First-principles data

Task: estimate the GGA-PBEsol result for Fe2PtNi (Pmmm) (+2% biaxial strain in the (001) plane).
Answer: density of states N(E) averaged over approximately EF ± 0.2 eV 0.658 states/eV per atom, average band velocity magnitude at EF 3.974 10⁵ m/s, spin polarization near the Fermi level -46.99 %, maximum site-projected spin moment 2.738 μB, strain energy 12.81 meV/atom and ⟨σ∥⟩ (tension positive) 8.348 GPa